Calculated properties

Calculations on pyrite FeS2 [Pa-3] with rev-vdW-DF2 yield an E_f of -0.7 eV per atom. In the lab, it shows a formation enthalpy of -42.5 kcal/mol (298 K).

With r²SCAN+D3, we obtain for HoAu2 [I4/mmm] an E_f of -1.0 eV per atom.

Calculations on stannite Cu2CdSnSe4 with HSEsol yield an E_f of -0.5 eV per atom.

With DFT-HSE06, we obtain for Re2P [Pnma] an E_f of -0.4 eV per atom.

Calculations on TmAu2 [I4/mmm] with DFT-PBE yield an E_f of -0.9 eV per atom.

Calculations on cubic Laves phase LuAl2 [Fd-3m] with rVV10 yield an E_f of -0.5 eV per atom.

Calculations on Li2In2SiSe6 [Cc] with r²SCAN+rVV10 yield an E_f of -0.9 eV per atom.

With LAK, we obtain for Ag3PO4 [P-43n] an E_f of -1.4 eV per atom. Experiment gives it a formation enthalpy of -1005 kJ/mol (298 K).